First-principles data

one-shot HSE06 on r2SCAN+rVV10 orbitals and geometries run on free-standing θ-Al2O3(001) slab (C2/m) with 4 cation layers, indices defined for lattice constants 11.8, 2.9, 5.6 Å, nothing adsorbed (remark: this method missed its lab check; it may have no barrier to the lower form; only metastable; the k-mesh can miss a band edge) finished: IE from the bulk valence band edge (two-face mean) = 8.53 eV
one-shot HSE06 on r2SCAN+rVV10 orbitals and geometries run on freestanding rutile-type TiO2 (P42/mnm) nanosheet with (100) faces and a thickness of 6 cation layers, 2×2 cell, with 3 × (O replaced by 2 F) on each face per 54 Å² cell (remark: not checked against measurements; the k-mesh can miss a band edge) finished: ionization energy averaged over both surfaces = 9.39 eV
one-shot HSE06 on r2SCAN+rVV10 orbitals and geometries run on freestanding (010)-oriented ZrO2 thin film 6 cation layers thick, cut from the ferroelectric orthorhombic Pca2_1 phase, polar c axis, 2 O adsorbed as peroxide per 27 Å² cell on each surface (remark: not checked against measurements; the k-mesh can miss a band edge) finished: ionization energy averaged over both surfaces = 8.72 eV, electron affinity averaged over both surfaces = 4.39 eV, theoretical band-gap energy (counting any surface states) = 4.3 eV
HSE06 on r2SCAN+rVV10 geometries run on freestanding (101)-oriented Hf0.5Zr0.5O2 thin film 8 cation layers thick, cut from the ferroelectric orthorhombic Pca2_1 phase, polar axis: c, ordering: alternate Hf/Zr planes, positive face: F⁻ added, negative face: O → F, count on each face: 2 per 37 Å² cell (remark: this method missed its lab check; it may have no barrier to the lower form; only metastable; the k-mesh can miss a band edge) finished: ionisation potential from the bulk valence band maximum at the positively polarised face = 6.78 eV, ionization energy from the bulk VBM at the negative polar surface = 7.99 eV
one-shot HSE06 on r2SCAN+rVV10 orbitals and geometries run on unsupported 6-cation-layer HfO2 (110) slab cleaved from the tetragonal P42/nmc phase, indexing cell: 3.6 × 3.6 × 5.2 Å, surface substitution: O → 2 Cl, count on each face: 1 per 26 Å² cell (remark: not checked against measurements; the film left that phase as it relaxed, and what it became depends on the search; the k-mesh can miss a band edge) finished: ionization energy averaged over both surfaces = 8.96 eV, electron affinity averaged over both surfaces = 4.33 eV, theoretical band-gap energy (counting any surface states) = 4.6 eV
r2SCAN+rVV10 run on freestanding GaN thin film with (0001) orientation and 3 cation layers derived from the wurtzite structure (P63mc), 2×2 lateral supercell (A = 35 Å²), F⁻ anions added on the positive polar face and H⁺ cations on the negative one, 3 per face (remark: not checked against measurements; sensitive to the arrangement of H; the k-mesh can miss a band edge) finished: ionization potential (IP) on the positive-polarization side = 7.53 eV, ionization energy of the negative polar surface = 4.41 eV, electron affinity E_vac − EC on the side with positive bound polarization charge = 5.08 eV, electron affinity E_vac − EC on the side with negative bound polarization charge = 1.96 eV, theoretical band-gap energy (counting any surface states) = 2.5 eV
r2SCAN+rVV10 run on freestanding AlN thin film with (11-20) orientation and 10 cation layers derived from the wurtzite structure (P63mc), 3 HF adsorbed on each surface per 27 Å² cell (remark: the same calculation in HSE06 missed its lab check; sensitive to the arrangement of H; the k-mesh can miss a band edge) finished: IE from the bulk valence band edge (two-face mean) = 7.13 eV